Formula	System	Functional	Remark	Result
elementary step SiH4(ad) → SiH3(ad) + H(ad) on acac-modified Ir(211) (ligand density 1.6 nm⁻²)	1.82 nm² cell, acac: acetylacetonate	harmonic transition-state theory on optB88-vdW//rev-vdW-DF2	the same calculation in rev-vdW-DF2 missed its lab check on clean surfaces' barriers; the layer rearranges into a lower form than its reference; it may split as it lands; the layer has a lower arrangement that the search missed; counts from the reactant's rearranged layer; the search may have missed a lower arrangement of the layer; the saddle is mainly another motion than the bond's breaking; further bonds break past the saddle	log10 of the forward rate coefficient in s⁻¹ at 200 °C 6.5; log10 of the forward rate coefficient in s⁻¹ at 300 °C 7.3; log10 of the forward rate coefficient in s⁻¹ at 400 °C 7.9
the reaction Ru(cymene)(tmm)* → Ru(cymene)* + tmm* on Ru(0001) precovered with 5.0 H per nm²	1.59 nm² cell, cymene: p-cymene, tmm: trimethylenemethane	harmonic transition-state theory on r2SCAN+rVV10//rev-vdW-DF2	the same calculation in rev-vdW-DF2 missed its lab check on clean surfaces' barriers; the search may have missed a lower arrangement of the layer; DFT didn't follow the whole path; may be too fast, as any rise to the separated fragments isn't counted	log10 of the forward rate coefficient in s⁻¹ at 200 °C 3.5; log10 of the forward rate coefficient in s⁻¹ at 300 °C 5.2; log10 of the forward rate coefficient in s⁻¹ at 400 °C 6.4
reaction Al(CH3CH(CH2)CH3)2(iPr-amd)* → Al(CH3CH(CH2)CH3)(iPr-amd)* + CH3CH(CH2)CH3* on Al-terminated NiAl(100)	iPr-amd: N,N'-diisopropylacetamidinate	harmonic transition-state theory on RPBE//rev-vdW-DF2	the reactant is unbound in this method, so this means little	log10 of the forward rate coefficient in s⁻¹ at 200 °C 8.3; log10 of the forward rate coefficient in s⁻¹ at 300 °C 9.1; log10 of the forward rate coefficient in s⁻¹ at 400 °C 9.7
elementary reaction AlH2(Cp)* → AlH(Cp)* + H* at the Al/Ru-terminated (110) face of RuAl	-	harmonic transition-state theory on optB88-vdW//rev-vdW-DF2	the same calculation in rev-vdW-DF2 missed its lab check on barriers; an adsorbate's ring lies on the surface, and has nearly left its metal	log10 of the forward rate coefficient in s⁻¹ at 200 °C 11.8; log10 of the forward rate coefficient in s⁻¹ at 300 °C 12.0; log10 of the forward rate coefficient in s⁻¹ at 400 °C 12.2
the reaction N2H4* → NH2NH* + H* on Mo(110) precovered with 2.3 (EtCp) per nm²	1.75 nm² cell	harmonic transition-state theory on rev-vdW-DF2	this method missed its lab check on clean surfaces' barriers	log10 of the forward rate coefficient in s⁻¹ at 200 °C 9.4; log10 of the forward rate coefficient in s⁻¹ at 300 °C 10.0; log10 of the forward rate coefficient in s⁻¹ at 400 °C 10.5; log10(k_rev/s⁻¹) at 300 °C, per site at unit coverages -2.0
Rh(acac)3* → Rh(CH3C(O)CHC(CH2)O)(acac)2* + H* step on rhodium (211) bearing 0.6 adsorbed CH3 per nm²	1.78 nm² cell, acac: acetylacetonate	harmonic transition-state theory on r2SCAN+rVV10//rev-vdW-DF2	the same calculation in rev-vdW-DF2 missed its lab check on clean surfaces' barriers; the slab's lower magnetic state isn't used; may be too fast, as any rise to the separated fragments isn't counted	log10 of the forward rate coefficient in s⁻¹ at 200 °C 10.8; log10 of the forward rate coefficient in s⁻¹ at 300 °C 10.9; log10 of the forward rate coefficient in s⁻¹ at 400 °C 11.0
reaction Cu(Cp)* + H* → Cu* + CpH* on Al/Cu-terminated θ-CuAl2(101)	-	harmonic transition-state theory on optB88-vdW//rev-vdW-DF2	the same calculation in rev-vdW-DF2 missed its lab check on barriers; the saddle is only one stage's, and another may be higher; DFT didn't follow the whole path	log10 k_fwd (s⁻¹ per site, unit coverages) at 200 °C 3.4; log10 k_fwd (s⁻¹ per site, unit coverages) at 300 °C 5.1; log10 k_fwd (s⁻¹ per site, unit coverages) at 400 °C 6.4; log10(k_rev/s⁻¹) at 300 °C, per site at unit coverages 11.0
the reaction CH3CH(CH2)N* → CH3CH(CH)N* + H* on Co/Si-terminated CoSi2(110)	-	harmonic transition-state theory on rev-vdW-DF2	this method missed its lab check on barriers	log10 of the forward rate coefficient in s⁻¹ at 200 °C 9.5; log10 of the forward rate coefficient in s⁻¹ at 300 °C 10.1; log10 of the forward rate coefficient in s⁻¹ at 400 °C 10.6; log10(k_rev/s⁻¹) at 300 °C, per site at unit coverages 9.8
Al(N(CH3)2)F2(ad) dissociation to Al(N(CH3)2)F(ad) + F(ad) over Ni2Al3(10-11) (Al termination)	-	harmonic transition-state theory on r2SCAN+rVV10//rev-vdW-DF2	the same calculation in rev-vdW-DF2 missed its lab check on barriers	log10 of the forward rate coefficient in s⁻¹ at 200 °C 6.2; log10 of the forward rate coefficient in s⁻¹ at 300 °C 7.4; log10 of the forward rate coefficient in s⁻¹ at 400 °C 8.3; log10(k_rev/s⁻¹) at 300 °C, per site at unit coverages 9.8; log10 of the probability of reaction per surface impingement from the gas at 300 °C 0.0
the reaction AlBrI* → AlI* + Br* on Al-terminated D023-ZrAl3(110)	-	harmonic transition-state theory on r2SCAN+rVV10//rev-vdW-DF2	the same calculation in rev-vdW-DF2 missed its lab check on barriers	log10 of the forward rate coefficient in s⁻¹ at 200 °C 9.3; log10 of the forward rate coefficient in s⁻¹ at 300 °C 9.8; log10 of the forward rate coefficient in s⁻¹ at 400 °C 10.2; log10(k_rev/s⁻¹) at 300 °C, per site at unit coverages 10.3
surface step Al(CH3)2Cl2* → Al(CH3)Cl2* + CH3* on aluminum/copper-terminated η2-CuAl(001), cell axes b < c < a	-	harmonic transition-state theory on RPBE//rev-vdW-DF2	-	log10 of the forward rate coefficient in s⁻¹ at 200 °C 4.4; log10 of the forward rate coefficient in s⁻¹ at 300 °C 5.6; log10 of the forward rate coefficient in s⁻¹ at 400 °C 6.4; log10(k_rev/s⁻¹) at 300 °C, per site at unit coverages 1.4
reaction SiH3CH3* → CH3* + SiH3* on Si-terminated C54-TiSi2(111) precovered with 1.7 C6H6 per nm²	simulation cell of 1.82 nm² in the surface plane	harmonic transition-state theory on RPBE//rev-vdW-DF2	an adsorbed state may be short-lived; the reactant is unbound in this method, so this means little	log10 of the forward rate coefficient in s⁻¹ at 200 °C 3.7; log10 of the forward rate coefficient in s⁻¹ at 300 °C 5.2; log10 of the forward rate coefficient in s⁻¹ at 400 °C 6.2
the reaction Mo((CH3)3CN)2(N(CH3)2)2* + H* → Mo((CH3)3CN)2(N(CH3)2)* + HN(CH3)2* on Mo/Si-terminated tetragonal MoSi2(110)	-	harmonic transition-state theory on RPBE//rev-vdW-DF2	-	log10 k_fwd (s⁻¹ per site, unit coverages) at 200 °C 5.8; log10 k_fwd (s⁻¹ per site, unit coverages) at 300 °C 7.3; log10 k_fwd (s⁻¹ per site, unit coverages) at 400 °C 8.4; log10(k_rev/s⁻¹) at 300 °C, per site at unit coverages -8.6
reaction Sc(acac)3* → Sc(CH3C(O)CHC(CH2)O)(acac)2* + H* on Al/Sc-terminated Al3Sc(111) precovered with 6.9 H per nm²	2.03 nm² cell, acac: acetylacetonate	harmonic transition-state theory on rev-vdW-DF2	this method missed its lab check on clean surfaces' barriers; the search may have missed a lower arrangement of the layer; may be too fast, as any rise to the separated fragments isn't counted	log10 of the forward rate coefficient in s⁻¹ at 200 °C 2.5; log10 of the forward rate coefficient in s⁻¹ at 300 °C 4.0; log10 of the forward rate coefficient in s⁻¹ at 400 °C 5.1